We ran PBEsol (partly with r²SCAN force constants) + T-matrix and Boltzmann transport on Zn substituting for Ga in β-Ga₂O₃ (C2/m) (tetrahedrally coordinated Ga site, charge state -1, free-carrier scattering neglected, defect concentration 1 × 10²⁰ cm⁻³) (remark: the same calculation in r2SCAN missed its lab check on dopants that give free carriers; the longest shear waves are probably too slow) and found that its mean rate of pure mass-difference scattering of phonons by defects at 1 THz is 0.00036 ns⁻¹. When Au substituting for Si in 4H-SiC (4H phase, 1×10²⁰ defects/cm³ on Si h sites, -1 charge state, spin moment 2 μ_B each, excluding scattering by free carriers) is calculated with r²SCAN + T-matrix and Boltzmann transport (remark: this method missed its lab check on dopants that give free carriers; leaves out scattering by the defect's spin or reorientation; the force constants are rough; sensitive to a small gap between the defect's levels), the mean rate of pure mass-difference scattering of phonons by defects at 2 THz is 4.3 ns⁻¹, the mean rate of pure mass-difference scattering of phonons by defects at 3 THz is 56 ns⁻¹, the mean rate of pure mass-difference scattering of phonons by defects at 4 THz is 790 ns⁻¹, the mean rate of pure mass-difference scattering of phonons by defects at 6 THz is 130 ns⁻¹, the mean rate of pure mass-difference scattering of phonons by defects at 8 THz is 62 ns⁻¹ and the mean rate of pure mass-difference scattering of phonons by defects at 12 THz is 68 ns⁻¹. We ran r²SCAN + T-matrix and Boltzmann transport on Cu substituting for Mg in rock-salt MgO (1E20 defects/cc, defect charge -1, free-carrier scattering off) (remark: this method missed its lab check on dopants that give free carriers) and found that its mean rate of pure mass-difference scattering of phonons by defects at 2 THz is 0.28 ns⁻¹, its mean rate of pure mass-difference scattering of phonons by defects at 3 THz is 2.0 ns⁻¹, its mean rate of pure mass-difference scattering of phonons by defects at 4 THz is 12 ns⁻¹, its mean rate of pure mass-difference scattering of phonons by defects at 6 THz is 170 ns⁻¹, its mean rate of pure mass-difference scattering of phonons by defects at 8 THz is 38 ns⁻¹ and its mean rate of pure mass-difference scattering of phonons by defects at 12 THz is 18 ns⁻¹. When Zr at a substitutional site in cubic C (Fd3̄m) (neutral defects at 1e20 cm⁻³) is calculated with HSE06 (partly with r²SCAN force constants) + T-matrix and Boltzmann transport (remark: the same calculation in r2SCAN missed its lab check; from a small supercell, whose images affect the defect strongly), the mean rate of pure mass-difference scattering of phonons by defects at 4 THz is 2.7 ns⁻¹, the mean rate of pure mass-difference scattering of phonons by defects at 6 THz is 29 ns⁻¹, the mean rate of pure mass-difference scattering of phonons by defects at 8 THz is 410 ns⁻¹, the mean rate of pure mass-difference scattering of phonons by defects at 12 THz is 160 ns⁻¹, the mean rate of pure mass-difference scattering of phonons by defects at 16 THz is 68 ns⁻¹ and the mean rate of pure mass-difference scattering of phonons by defects at 24 THz is 75 ns⁻¹. We ran HSE06 (partly with r²SCAN force constants) + T-matrix and Boltzmann transport on Al substituting for Zn in wurtzite ZnO (1E20 defects/cc, defect charge +1, free-carrier scattering off) (remark: the same calculation in r2SCAN missed its lab check on dopants that give free carriers; the longest shear waves are probably too slow) and found that its mean rate of pure mass-difference scattering of phonons by defects at 0.5 THz is 0.0037 ns⁻¹ and its mean rate of pure mass-difference scattering of phonons by defects at 1 THz is 0.053 ns⁻¹. We ran HSE06 (partly with r²SCAN force constants) + T-matrix and Boltzmann transport on B substituting for N in wurtzite AlN (P6₃mc) (1E20 defects/cc, defect charge -2, free-carrier scattering off) (remark: the same calculation in r2SCAN missed its lab check on dopants that give free carriers; the change in the bonds probably reaches beyond the atoms calculated) and found that its mean rate of pure mass-difference scattering of phonons by defects at 2 THz is 0.0016 ns⁻¹, its mean rate of pure mass-difference scattering of phonons by defects at 3 THz is 0.0077 ns⁻¹, its mean rate of pure mass-difference scattering of phonons by defects at 4 THz is 0.024 ns⁻¹, its mean rate of pure mass-difference scattering of phonons by defects at 6 THz is 0.13 ns⁻¹, its mean rate of pure mass-difference scattering of phonons by defects at 8 THz is 0.62 ns⁻¹ and its mean rate of pure mass-difference scattering of phonons by defects at 12 THz is 0.40 ns⁻¹. We ran r²SCAN + T-matrix and Boltzmann transport on Y on Si's site in zinc-blende GeSi (F-43m) (ordered model, charge +1, Y relaxed off the site, no free-carrier scattering, 1e20 defects/cm³) (remark: this method missed its lab check on dopants that give free carriers; rough, as its electronic state depends on the k-points; the real, disordered material conducts heat much less well; sensitive to a small gap between the defect's levels) and found that its mean rate of pure mass-difference scattering of phonons by defects at 0.5 THz is 0.0070 ns⁻¹, its mean rate of pure mass-difference scattering of phonons by defects at 1 THz is 0.13 ns⁻¹, its mean rate of pure mass-difference scattering of phonons by defects at 1.5 THz is 0.89 ns⁻¹, its mean rate of pure mass-difference scattering of phonons by defects at 2 THz is 5.3 ns⁻¹, its mean rate of pure mass-difference scattering of phonons by defects at 3 THz is 36 ns⁻¹ and its mean rate of pure mass-difference scattering of phonons by defects at 4 THz is 16 ns⁻¹. When Si on Al's site in alpha-Al2O3 (R-3c) (charge +1, no free-carrier scattering, 1e20 defects/cm³) is calculated with r²SCAN + T-matrix and Boltzmann transport (remark: this method missed its lab check on dopants that give free carriers), the mean rate of pure mass-difference scattering of phonons by defects at 2 THz is 0.00012 ns⁻¹, the mean rate of pure mass-difference scattering of phonons by defects at 3 THz is 0.00066 ns⁻¹, the mean rate of pure mass-difference scattering of phonons by defects at 4 THz is 0.0023 ns⁻¹, the mean rate of pure mass-difference scattering of phonons by defects at 6 THz is 0.019 ns⁻¹, the mean rate of pure mass-difference scattering of phonons by defects at 8 THz is 0.12 ns⁻¹ and the mean rate of pure mass-difference scattering of phonons by defects at 12 THz is 0.19 ns⁻¹.